Task: estimate the r2SCAN+rVV10 result for Fe2SBr2 [#12].
Answer: site magnetic moment (max.) 3.54 μB, spontaneous magnetization 0.00 T, modulus of the electron spin polarization P(EF) 0.00 % and E(lowest non-FM order) − E(FM) -62 meV per magnetic atom